Relaxed structures from a DFT study of these cases:
- Si in place of one Ni atom in the top plane of the ferromagnetic Ni(100) surface
- Si in place of one Ni atom 1.7 Å below the ferromagnetic Ni(100) surface
- Si in place of one Ni atom 3.4 Å below the ferromagnetic Ni(100) surface
- Si in place of one Ni atom 5.2 Å below the ferromagnetic Ni(100) surface

They can include metastable forms, forms that only their symmetry keeps from distorting, and reference structures, such as a clean host or a free molecule. Many lattices were held, and may come from another functional. Learned potentials proposed many of the starting structures, and made any amorphous part.

A slab (62 Ni and 1 Si atoms, net moment 36.1 μB), relaxed in rev-vdW-DF2 with the first 18 atoms held:
63
Lattice="7.4071 0 0 0 7.4071 0 0 0 24" pbc="T T F"
Ni 0 0 5.5
Ni 2.469 0 5.5
Ni 4.938 0 5.5
Ni 0 2.469 5.5
Ni 2.469 2.469 5.5
Ni 4.938 2.469 5.5
Ni 0 4.938 5.5
Ni 2.469 4.938 5.5
Ni 4.938 4.938 5.5
Ni 1.234 1.234 7.246
Ni 3.704 1.234 7.246
Ni 6.173 1.234 7.246
Ni 1.234 3.704 7.246
Ni 3.704 3.704 7.246
Ni 6.173 3.704 7.246
Ni 1.234 6.173 7.246
Ni 3.704 6.173 7.246
Ni 6.173 6.173 7.246
Ni 0 0 9
Ni 2.469 0 9
Ni 4.938 0 9.001
Ni 0 2.469 8.998
Ni 2.469 2.469 8.999
Ni 4.938 2.469 9
Ni 0 4.938 8.998
Ni 2.469 4.938 8.999
Ni 4.938 4.938 9
Ni 1.235 1.234 10.747
Ni 3.703 1.235 10.75
Ni 6.174 1.236 10.75
Ni 1.235 3.704 10.746
Ni 3.704 3.704 10.747
Ni 6.172 3.704 10.747
Ni 1.235 6.173 10.747
Ni 3.703 6.172 10.75
Ni 6.174 6.171 10.75
Ni 0.006 0 12.497
Ni 2.465 0 12.497
Ni 4.939 0 12.489
Ni 0.005 2.474 12.494
Ni 2.465 2.474 12.493
Ni 4.939 2.474 12.496
Ni 0.005 4.933 12.494
Ni 2.465 4.933 12.493
Ni 4.939 4.933 12.496
Ni 3.701 1.239 14.239
Ni 6.178 1.239 14.239
Ni 3.701 6.168 14.239
Ni 6.178 6.168 14.239
Ni 1.236 1.224 14.267
Ni 1.236 3.704 14.251
Ni 3.716 3.704 14.267
Ni 6.162 3.704 14.267
Ni 1.236 6.183 14.267
Si 4.94 0 15.893
Ni 0.01 2.478 15.945
Ni 2.461 2.478 15.945
Ni 0.01 4.929 15.945
Ni 2.461 4.929 15.945
Ni 2.532 0 15.97
Ni 7.348 0 15.97
Ni 4.939 2.408 15.97
Ni 4.939 4.999 15.97

A slab (62 Ni and 1 Si atoms, net moment 35.8 μB), relaxed in rev-vdW-DF2 with the first 18 atoms held:
63
Lattice="7.4071 0 0 0 7.4071 0 0 0 24" pbc="T T F"
Ni 0 0 5.5
Ni 2.469 0 5.5
Ni 4.938 0 5.5
Ni 0 2.469 5.5
Ni 2.469 2.469 5.5
Ni 4.938 2.469 5.5
Ni 0 4.938 5.5
Ni 2.469 4.938 5.5
Ni 4.938 4.938 5.5
Ni 1.234 1.234 7.246
Ni 3.704 1.234 7.246
Ni 6.173 1.234 7.246
Ni 1.234 3.704 7.246
Ni 3.704 3.704 7.246
Ni 6.173 3.704 7.246
Ni 1.234 6.173 7.246
Ni 3.704 6.173 7.246
Ni 6.173 6.173 7.246
Ni 0.001 0.001 9
Ni 4.938 0.001 9
Ni 2.469 2.469 8.997
Ni 4.939 2.469 8.999
Ni 7.406 2.469 8.999
Ni 0.001 4.938 9
Ni 2.469 4.939 8.999
Ni 4.937 4.937 9
Ni 2.469 7.406 8.999
Ni 1.235 1.235 10.745
Ni 3.703 1.235 10.745
Ni 6.173 1.234 10.75
Ni 1.235 3.703 10.745
Ni 3.703 3.703 10.745
Ni 6.173 3.704 10.749
Ni 1.234 6.173 10.75
Ni 3.704 6.173 10.749
Ni 6.173 6.173 10.741
Ni 2.469 0 12.492
Ni 0 2.469 12.492
Ni 2.469 2.469 12.491
Ni 4.938 2.469 12.491
Ni 2.469 4.938 12.491
Ni 4.943 4.943 12.506
Ni 7.402 4.943 12.506
Ni 4.943 7.402 12.506
Ni 7.402 7.402 12.506
Ni 6.172 1.23 14.247
Ni 6.173 3.709 14.247
Ni 1.23 6.172 14.247
Ni 3.709 6.173 14.247
Si 6.173 6.173 14.249
Ni 1.238 1.238 14.255
Ni 3.7 1.239 14.255
Ni 1.239 3.7 14.255
Ni 3.701 3.701 14.254
Ni 2.47 2.47 15.944
Ni 4.943 2.47 15.94
Ni 7.403 2.469 15.939
Ni 2.47 4.943 15.94
Ni 7.397 4.949 15.929
Ni 4.951 4.951 15.928
Ni 2.469 7.403 15.939
Ni 4.949 7.397 15.929
Ni 7.395 7.395 15.929

A slab (62 Ni and 1 Si atoms, net moment 35.9 μB), relaxed in rev-vdW-DF2 with the first 18 atoms held:
63
Lattice="7.4071 0 0 0 7.4071 0 0 0 24" pbc="T T F"
Ni 0 0 5.5
Ni 2.469 0 5.5
Ni 4.938 0 5.5
Ni 0 2.469 5.5
Ni 2.469 2.469 5.5
Ni 4.938 2.469 5.5
Ni 0 4.938 5.5
Ni 2.469 4.938 5.5
Ni 4.938 4.938 5.5
Ni 1.234 1.234 7.246
Ni 3.704 1.234 7.246
Ni 6.173 1.234 7.246
Ni 1.234 3.704 7.246
Ni 3.704 3.704 7.246
Ni 6.173 3.704 7.246
Ni 1.234 6.173 7.246
Ni 3.704 6.173 7.246
Ni 6.173 6.173 7.246
Ni 0 0 8.991
Ni 2.47 0 9
Ni 4.937 0 9
Ni 0 2.47 9
Ni 2.47 2.47 8.997
Ni 4.937 2.47 8.997
Ni 0 4.937 9
Ni 2.47 4.937 8.997
Ni 4.937 4.937 8.997
Ni 3.704 1.232 10.748
Ni 1.233 3.704 10.748
Ni 3.704 3.704 10.743
Ni 6.175 3.704 10.748
Ni 3.704 6.175 10.748
Ni 1.23 1.23 10.751
Ni 6.177 1.23 10.751
Ni 1.23 6.177 10.751
Ni 6.177 6.177 10.751
Si 0.001 0 12.485
Ni 2.454 0 12.495
Ni 4.953 0 12.495
Ni 0 2.454 12.495
Ni 2.473 2.473 12.496
Ni 4.934 2.473 12.496
Ni 2.473 4.934 12.496
Ni 4.934 4.934 12.496
Ni 0 4.953 12.495
Ni 1.228 1.228 14.251
Ni 3.704 1.233 14.252
Ni 6.179 1.228 14.251
Ni 1.233 3.704 14.252
Ni 3.704 3.704 14.257
Ni 6.175 3.704 14.252
Ni 1.228 6.179 14.251
Ni 3.704 6.174 14.252
Ni 6.179 6.179 14.251
Ni 2.472 0 15.942
Ni 4.935 0 15.942
Ni 0 2.472 15.942
Ni 2.471 2.471 15.946
Ni 4.936 2.471 15.946
Ni 0 4.935 15.942
Ni 2.471 4.936 15.946
Ni 4.936 4.936 15.946
Ni 0 0 15.956

A slab (62 Ni and 1 Si atoms, net moment 35.9 μB), relaxed in rev-vdW-DF2 with the first 18 atoms held:
63
Lattice="7.4071 0 0 0 7.4071 0 0 0 24" pbc="T T F"
Ni 0 0 5.5
Ni 2.469 0 5.5
Ni 4.938 0 5.5
Ni 0 2.469 5.5
Ni 2.469 2.469 5.5
Ni 4.938 2.469 5.5
Ni 0 4.938 5.5
Ni 2.469 4.938 5.5
Ni 4.938 4.938 5.5
Ni 1.234 1.234 7.246
Ni 3.704 1.234 7.246
Ni 6.173 1.234 7.246
Ni 1.234 3.704 7.246
Ni 3.704 3.704 7.246
Ni 6.173 3.704 7.246
Ni 1.234 6.173 7.246
Ni 3.704 6.173 7.246
Ni 6.173 6.173 7.246
Ni 0.002 2.469 8.999
Ni 2.466 2.469 8.999
Ni 4.938 2.469 8.994
Ni 0.004 4.942 9.005
Ni 2.465 4.942 9.006
Ni 4.938 4.941 8.999
Ni 0.004 7.403 9.006
Ni 2.465 7.403 9.005
Ni 4.938 7.405 8.999
Ni 1.234 1.221 10.748
Ni 3.708 1.239 10.748
Ni 6.168 1.239 10.748
Ni 1.234 3.717 10.748
Ni 3.708 3.699 10.747
Ni 6.168 3.699 10.748
Si 1.235 6.173 10.749
Ni 3.69 6.172 10.748
Ni 6.187 6.173 10.748
Ni 0.002 2.469 12.495
Ni 2.467 2.469 12.495
Ni 4.938 2.469 12.501
Ni 0.004 4.942 12.49
Ni 2.465 4.943 12.49
Ni 4.938 4.94 12.495
Ni 0.005 7.403 12.491
Ni 2.465 7.403 12.49
Ni 4.938 7.405 12.495
Ni 1.235 1.235 14.253
Ni 3.703 1.235 14.257
Ni 6.172 1.235 14.257
Ni 1.235 3.703 14.253
Ni 3.703 3.704 14.256
Ni 6.172 3.704 14.256
Ni 1.235 6.172 14.263
Ni 3.704 6.172 14.253
Ni 6.172 6.172 14.253
Ni 2.471 0.002 15.944
Ni 7.405 0.002 15.943
Ni 0.001 2.469 15.946
Ni 2.468 2.469 15.946
Ni 4.938 2.469 15.942
Ni 2.471 4.936 15.944
Ni 4.938 4.939 15.946
Ni 7.405 4.936 15.944
Ni 4.938 7.406 15.946
